crystal & system & functional & remark & result \\
\hline
a-InGaO (In:Ga = 1:5) & Ga atom (bonded to 3 O and 1 H; to 4 O without the defect; 1.79 Å from the defect) at an O vacancy holding two H (charge +2; as one H on metal and a hydroxyl; the missing O was bonded to 1 In and 2 Ga; nearest metals Ga at 1.8 Å, Ga at 1.9 Å, In at 2.5 Å, Ga at 3.2 Å and Ga at 3.6 Å) & r2SCAN & such values missed their lab check; a learned potential made the glass & quadrupole coupling C_Q of ⁷¹Ga 43.9 MHz; field-gradient asymmetry η 0.41 \\
a-GaZnO (Ga:Zn = 5:1) & Ga atom (bonded to 4 O; 3.06 Å from the defect) at interstitial H (charge +1; as a hydroxyl; nearest metals Ga at 2.4 Å, Ga at 2.5 Å, Ga at 2.9 Å, Ga at 3.1 Å and Zn at 3.3 Å) & r2SCAN & such values missed their lab check; a learned potential made the glass & quadrupole coupling C_Q of ⁷¹Ga 9.0 MHz; field-gradient asymmetry η 0.67 \\
amorphous Ga-Zn oxide (Ga:Zn = 2:1) & Ga atom (bonded to 4 O; 3.80 Å from the defect) at an O vacancy holding two H (charge 0; as two H on metals; the missing O was bonded to 2 Ga and 2 Zn; nearest metals Ga at 2.2 Å, Ga at 2.4 Å, Zn at 2.5 Å, Zn at 2.6 Å and Ga at 3.6 Å) & HSE06 on r2SCAN geometries & such values missed their lab check; a learned potential made the glass; the sign means little, as η is near 1 & quadrupole coupling C_Q of ⁷¹Ga -13.7 MHz \\
amorphous Ga2O3 & Ga atom (bonded to 4 O at 1.78 to 1.86 Å), defect-free, quenched sample 5 & HSE06 on r2SCAN geometries & such values missed their lab check; a learned potential made the glass & quadrupole coupling C_Q of ⁷¹Ga -14.1 MHz \\
amorphous In-Ga-Zn-O (In:Ga:Zn = 2:3:1) & Ga atom (bonded to 4 O; 3.69 Å from the defect) at interstitial H (charge -1; as a hydroxyl; nearest metals Ga at 2.3 Å, In at 2.7 Å, In at 2.8 Å, In at 3.1 Å and Ga at 3.2 Å) & LAK on r2SCAN geometries & such values missed their lab check; a learned potential made the glass; it may ionize in a larger cell; metals trap two of the electrons, and in HSE06 such forms are almost never as stable as charge +1 & quadrupole coupling C_Q of ⁷¹Ga 15.7 MHz \\
amorphous In-Ga oxide (In:Ga = 1:2) & Ga atom (bonded to 4 O; 3.62 Å from the defect) at an O vacancy holding two H (charge 0; as two H on metals; the missing O was bonded to 2 Ga; nearest metals Ga at 1.7 Å, Ga at 1.9 Å, Ga at 2.6 Å, In at 3.4 Å and In at 3.5 Å) & HSE06 on r2SCAN geometries & such values missed their lab check; a learned potential made the glass; includes a lasting rearrangement of the glass & quadrupole coupling C_Q of ⁷¹Ga 20.3 MHz \\
amorphous In-Ga-Zn oxide (In:Ga:Zn = 1:4:1) & Ga atom (bonded to 4 O; 3.08 Å from the defect) at interstitial H (charge -1; as H on metal; nearest metals Zn at 1.7 Å, Zn at 1.7 Å, Ga at 2.6 Å, Ga at 3.1 Å and In at 3.3 Å) & r2SCAN & such values missed their lab check; a learned potential made the glass; usually not the lowest form at this charge & quadrupole coupling C_Q of ⁷¹Ga 17.5 MHz; field-gradient asymmetry η 0.66 \\